First-principles data

bixbyite In2O3 (Ia-3), S on O's site, charge 0, atom: O with 4 In at 2.15 to 2.23 Å, 2.9 Å from the defect by r²SCAN => ground-state Bader charge of O -1.28 e, Bader charge difference Δq of O (defective minus pristine crystal) 0.01 e
gas-phase ligand-exchange reaction Ga(C₂H₅)₃ + SiH₂Cl₂ → Ga(C₂H₅)₂Cl + SiH₂ClCH₂CH₃ by ωB97M-V//ωB97X-D3(BJ) => ratio of the Eckart tunneling-corrected to the uncorrected rate constant for the highest TS at 100 °C 1, ratio of the Eckart tunneling-corrected to the uncorrected rate constant for the highest TS at 200 °C 1, ratio of the Eckart tunneling-corrected to the uncorrected rate constant for the highest TS at 300 °C 1, ratio of the Eckart tunneling-corrected to the uncorrected rate constant for the highest TS at 400 °C 1